DFT results

At the PET-OMat-S (machine-learned potential) level, GeHfNi (space group P21/m, monoclinic) shows a shear modulus (Hill average) of 72.19 GPa, a Young's modulus (Hill average) of 187.7 GPa, an energy relative to the Pnma structure of 6.36 meV/atom, a Poisson's ratio (Hill average) of 0.300, a longitudinal speed of sound in a polycrystal of 4.759 km/s and a transverse speed of sound in a polycrystal of 2.545 km/s.